DFT results

PET-OMat-S (machine-learned potential) predicts that Mg3La3Pt2Zn (P-62m) has a lowest Γ-point phonon frequency excluding acoustic modes (imaginary reported as negative) of 65.54 cm^-1.
DFT-r2SCAN predicts that CuS2O7 (P-1) (at 3 GPa) has a net magnetization of 0.10 μB per atom.
DFT-r2SCAN predicts that Mg2CuAs2O8 (P-1) (remark: doubtful) has an electron band mass of 6.07 mₑ.
PET-MAD-S 1.6 (machine-learned potential) predicts that gamma-Ti3O5 (C2/c) (-2.4% uniaxial strain along [100]) has a ΔE vs. the undeformed cell of 2.392 meV atom⁻¹ and a uniaxial stress σ (positive in tension) of -2.962 GPa.
optB88-vdW gives Ta2GaSi (P6_3/mmc) a density of states within about 0.2 eV of the Fermi energy of 0.560 states/eV per atom.
DFT-r2SCAN predicts that Mg3Cd3S4Se2 (P3m1) has a Hill-averaged shear modulus GH of 17.74 GPa, a Hill Young's modulus EH of 48.19 GPa, a second-order elastic constant C11 of 81.97 GPa, a second-order elastic constant C12 of 47.54 GPa and a second-order elastic constant C13 of 40.77 GPa.
DFT-HSE06 predicts that Sr3RuFe2O9 (P4/mmm) has a maximum site-projected spin moment of 3.831 Bohr magnetons.
DFT-r2SCAN predicts that Ti2FeCu (P4/mmm) has a θD from elastic constants of 424.8 K.
GW (G0W0@r2SCAN) predicts that C10H10Br2CdN6O2 (P-1) has a calculated energy gap of 4.81 eV.
DFT-r2SCAN gives Ag4HgGe2Te7 (Cc) (remark: doubtful: the gap is so narrow that the bands may be inverted) a hole eff. mass (directional harmonic avg.) of 0.114 mₑ.
DFT-r2SCAN predicts that Mg3AuAg2 (P4/mmm) has a heat of formation of -0.36 eV per atom.
DFT (LDA) gives C9H3I2NO2S (C2/c) a calculated direct gap Eg,dir of 2.408 eV.
DFT (LDA) gives Sn2GeSi5 (Imm2) (remark: doubtful: it includes the strain energy of another functional's geometry) a heat of formation of 0.13 eV per atom.
DFT (LDA) gives Zr3Ti3Sn2 (P-6m2) a density of states within about 0.2 eV of the Fermi energy of 1.040 states/eV per atom.
DFT-r2SCAN predicts that MgZnMo2As4 (P-3m1) has a density ρ of 6.797 g cm⁻³, a mean distance to the closest neighbouring atom of 2.593 Å, an a-axis lattice constant of 3.578 Å, a c lattice constant of 12.80 Å and a mean distance between the arsenic site and the 6 closest atoms of 2.615 Å.
r2SCAN+rVV10 gives NiCu4Al2 (R-3m) a density of states within about 0.2 eV of the Fermi energy of 0.355 states/eV per atom.
PBEsol+SOC predicts that NiAgAl2 (Fm-3m) has a calculated energy gap of 0.00 eV.
DFT-r2SCAN predicts that HfO2 (Pmn2_1) (+2.25% shear strain between [100] and [010]) has a ΔE vs. the undeformed cell of 1.607 meV atom⁻¹ and a τ of 2.046 GPa.
r2SCAN+rVV10 gives CoPt5Zn4 (P4/mmm) a net magnetization of 0.25 μB per atom.
DFT-HSE06 predicts that Mg2ZnBN3 (P63/mmc) (-2.25% biaxial strain in the (0001) plane, other dimensions held) has a calculated energy gap of 2.21 eV.
MACE-MPA-0 (machine-learned potential) predicts that MnRh3Al2 (P4/mmm) (remark: not the ground state; without LO-TO splitting) has an ω_max(Γ) of 338 cm^-1.
DFT-HSE06 predicts that Y6RuO12 (R-3) has a net magnetization of 0.11 μB per atom.
DFT-r2SCAN gives CoAl2 (Fddd) a density of states within about 0.4 eV of the Fermi energy of 0.611 states/eV per atom.
DFT-r2SCAN gives Ti8Ni (I4/mmm) a density ρ of 5.043 g cm⁻³, a mean distance to the closest neighbouring atom of 2.714 Å, an a-axis lattice constant of 9.779 Å, a c lattice constant of 3.041 Å and a mean distance between the titanium site and the 14 closest atoms of 2.950 Å.
DFT-r2SCAN predicts that LaFe2Ga (P6_3/mmc) (on the lattice of LaFe2Si) has a mean distance to the closest neighbouring atom of 2.541 Å and a mean distance between the gallium site and the 6 closest atoms of 2.397 Å.
DFT-PBEsol predicts that BaRu2Ga5 (Immm) (remark: without LO-TO splitting) has an ω_max(Γ) of 311 cm^-1.
SCAN gives W9Cu (Cmmm) a density of states within about 0.2 eV of the Fermi energy of 0.449 states/eV per atom.
DFT-HSE06 gives Ti2NbSe3Te3 (P3m1) a density of states within about 0.2 eV of the Fermi energy of 0.358 states/eV per atom.
DFT-PBEsol gives Pt2Al3 (P-3m1) (-1.2% uniaxial strain along [0001]) (remark: without LO-TO splitting) an ω_max(Γ) of 371 cm^-1.
DFT-PBEsol predicts that Cr3Ge (Pm-3n) (-1% uniaxial strain along [111]) has a cell volume per atom of 11.6 Å3/atom.
r2SCAN+D3(BJ) predicts that C11H20N2S3 (P1) (remark: doubtful) has a hole eff. mass (directional harmonic avg.) of 5.952 mₑ.
DFT-r2SCAN gives RuCo3Ni2 (Amm2) a density of states within about 0.2 eV of the Fermi energy of 0.874 states/eV per atom, a degree of spin polarisation around EF of -43.16 %, a Hill-averaged shear modulus GH of 98.84 GPa, a Hill Young's modulus EH of 259.0 GPa, a maximum site-projected spin moment of 2.036 Bohr magnetons and an isotropic Poisson ratio (VRH) of 0.310.